DFT results

[DFT-r2SCAN] SrLa4Bi4Te [No. 139]: energy of formation = -1.4 eV/atom
[r2SCAN+rVV10] Tl2PbSnF6 [No. 1]: bulk modulus = 26 GPa
[r2SCANh] chalcopyrite CuBSe2 [No. 122]: calculated band gap = 2.3 eV
[DFT-r2SCAN] LiLaTi2O6 [No. 51]: density = 4.97 g/cm³, cohesive energy = 6.51 eV/atom